Computed values

crystal  space group  system  method  result
Ti4MnCo3 intermetallic  Im-3m, no. 229  -  r²SCAN  theoretical density 6.66 g cm⁻³; energy above the convex hull of competing phases 6 meV per atom; atomization energy per atom 4.86 eV atom⁻¹; Fermi-level density of states 0.53 per eV per atom
Co4Si3 (cobalt silicide)  R-3c, no. 167  treated as non-magnetic  r²SCAN  theoretical density 6.99 g cm⁻³; atomization energy per atom 4.93 eV atom⁻¹; Fermi-level density of states 0.60 per eV per atom
Y7Ge (yttrium germanide)  Pnma, no. 62  -  r²SCAN  theoretical density 4.56 g cm⁻³; energy above the convex hull of competing phases 61 meV per atom; atomization energy per atom 4.34 eV atom⁻¹; Fermi-level density of states 0.75 per eV per atom
Al3MoO6 (aluminum molybdenum oxide)  Pna2_1, no. 33  -  r2SCAN+U  theoretical density 4.47 g cm⁻³; energy above the convex hull of competing phases 53 meV per atom
NiFeAl2S5 (nickel iron aluminum sulfide)  Pnma, no. 62  -  r2SCAN+rVV10  theoretical density 3.29 g cm⁻³; energy above the convex hull of competing phases 42 meV per atom; atomization energy per atom 4.53 eV atom⁻¹
CdPd3Te4 (cadmium palladium telluride)  C2/m, no. 12  -  r2SCAN+rVV10  theoretical density 8.54 g cm⁻³; atomization energy per atom 3.39 eV atom⁻¹; Fermi-level density of states 0.537 per eV per atom
Cu2MgO4 (copper magnesium oxide)  Fd-3m, no. 227  -  r2SCAN+U  theoretical density 5.01 g cm⁻³; energy above the convex hull of competing phases 78 meV per atom
Mn4Pd intermetallic  I4/m, no. 87  -  r²SCAN  theoretical density 7.38 g cm⁻³; energy above the convex hull of competing phases 16 meV per atom; atomization energy per atom 3.62 eV atom⁻¹; Fermi-level density of states 0.45 per eV per atom
Mg3NbO5 (magnesium niobium oxide)  C2/m, no. 12  -  r²SCAN  theoretical density 4.20 g cm⁻³; energy above the convex hull of competing phases 168 meV per atom; atomization energy per atom 5.64 eV atom⁻¹
Zr2MnCoSi2 (zirconium manganese cobalt silicide)  P2_1/m, no. 11  -  r²SCAN  theoretical density 6.30 g cm⁻³; energy above the convex hull of competing phases 10 meV per atom; atomization energy per atom 5.56 eV atom⁻¹; Fermi-level density of states 0.47 per eV per atom
CuSiO  C2, no. 5  -  r²SCAN  theoretical density 4.66 g cm⁻³; energy above the convex hull of competing phases 89 meV per atom; atomization energy per atom 5.26 eV atom⁻¹
Sr2SnWO6 (strontium tin tungsten oxide)  P-3, no. 147  -  r²SCAN  theoretical density 6.19 g cm⁻³; energy above the convex hull of competing phases 88 meV per atom; atomization energy per atom 5.77 eV atom⁻¹